Simulation summary

Ni2InSb (P21), at 16 GPa | PBE | maximum distance from In to its first-shell neighbors 3.117 Å | (V − V0)/V0 -11.46 %
Sc3InAl2N6 (Cm, No. 8), (001) plane strained biaxially by +1.5% | PBEsol | maximum distance from In to its first-shell neighbors 2.319 Å | out-of-plane strain ε⊥ for the (001) orientation -0.629 %